| Formula | Symmetry | Case | Functional | Result |
|---|---|---|---|---|
| mercury hafnium oxide (HgHfO3) | P-1, no. 2 | (1 0 -1) surface plane | the study of adsorption in HSE06 (starting from r²SCAN's structures) | HSE06 adsorption energy of OH 1.96 eV |
| silver zirconium telluride (AgZr3Te6) | P-31m, no. 162 | (0001) surface plane | RPBE | RPBE adsorption energy of H 0.63 eV; CO adsorption energy (RPBE) -0.54 eV; RPBE-calculated ΔE_ads(H) − ΔE_ads(CO) 1.17 eV |
| TiWC2 | R3m | - | DFT (r2SCAN) | net magnetization 0.0 Bohr magnetons per atom |
| Ta4Al4Si2C9 | P-3m1 | dilute Cu solute | DFT (r2SCAN) | dissolution energy of copper 1.88 eV; solution enthalpy ΔH_sol of Cu at the solid solubility limit 2.04 eV; Cu impurity relaxation volume Ω_rel -0.5 Å3; ΔH_sol(saturation) − ΔH_sol(elemental reference) 0.16 eV |
| W3TeSe5 | Cm | - | hybrid DFT (HSE06) | theoretical VBM–CBM gap 1.4 eV |
| Mg3Al2Si3N8 | P2_1, no. 4 | - | r²SCAN+rVV10 | incompressibility 194 GPa |
| CsRh4GeSiAs | Pmmm | - | DFT-PBEsol | calculated density 7.47 g cm⁻³; energy relative to competing phases 49 meV atom⁻¹; DOS at EF 0.35 per eV per atom |
| Ca3Mg2As2Te2 | R-3m, no. 166 | - | hybrid DFT (HSE06) | theoretical direct band gap 2.72 eV; theoretical energy gap including spin-orbit interaction 1.83 eV |
| vanadium sulfide (V11S16) | P-1, no. 2 | - | DFT (r2SCAN) | E_f -1.2 eV/atom |
| GaSbO4 | P2_1/c, no. 14 | - | DFT (r2SCAN) | E_f -1.8 eV/atom |
| Sc6Mg6ReAu11Sn12 | Pm, no. 6 | (1 0 0) surface plane | BEEF-vdW, on RPBE's structures | E_ads(H) from BEEF-vdW -0.10 eV; E_ads(S) from BEEF-vdW -1.16 eV; BEEF-vdW adsorption energy difference (H minus S) 1.07 eV |
| TaNiTe2 | Pmna | - | DFT (r2SCAN) | surface area fraction of the dominant form on the equilibrium crystal shape 86 %; degree of elongation of the equilibrium particle shape 1.18 |